Compound; Symmetry; System; Theory; Remark; Unpaired electrons (charge +1); Unpaired electrons (charge 0); Unpaired electrons (charge -2)
alpha-quartz SiO2; P3221; Hf_Si defect; r2SCAN; the spin is unsure; 1; 0.0; 0.0